DFT results

bare Cu(111) surface, S atom (bonded to 3 Cu of the surface) of adsorbed atomic S, coverage 1.14 per nm²; RPBE ΔSCF on r²SCAN+rVV10 geometries; sulfur 2p3/2 electron binding energy below the Fermi level after calibration against a single experimental peak 160.79 eV
O-precovered Ru(0001) (0.25 ML, hcp sites, 2×2), S atom (bonded to 2 H, and to Ru of the surface) of intact adsorbed H2S, coverage 0.99 per nm²; RPBE ΔSCF on r²SCAN+rVV10 geometries; sulfur 2p3/2 electron binding energy below the Fermi level after calibration against a single experimental peak 163.76 eV